First-principles data

rubidium silver lead bromide RbAgPb2Br6 [R3, #146] by r2SCAN+rVV10 → electron density-of-states effective mass 2.4 m0, NC (300 K) 9.3e+19 cm^-3, energy separation between the two lowest conduction bands 0.07 eV, hole effective mass 1.1 m0, effective hole mass for density of states calculations 0.98 m0, effective DOS Nv (T = 300 K) 2.4e+19 cm^-3
V2Co9Al [P4/mmm] by r²SCAN → R(450 nm) 61 %, R(550 nm) 65 %, R(633 nm) 68 %, R(650 nm) 68 %
Tl3La2PuTe6 [C2/m] by r2SCAN+rVV10 → magnetization M 0.00 μ_B/atom
magnesium rhodium germanide Mg2RhGe [P63/mmc, #194] by r²SCAN → bulk elastic modulus 96 GPa